DFT results

We ran r2SCAN+rVV10 on the tetragonal (P42/nmc) phase of Hf0.5Zr0.5O2 doped with Sr on 3.12% of cation sites, with 1.56% of the O sites vacant for charge compensation (Zr16Hf15SrO63 SQS supercell, one configuration, matched to the polar phase's (001) plane at -3% biaxial strain, own lowest-energy orientation) and found that its mean Bader charge of Sr is 1.58 e and its mean Bader charge of Hf is 2.73 e.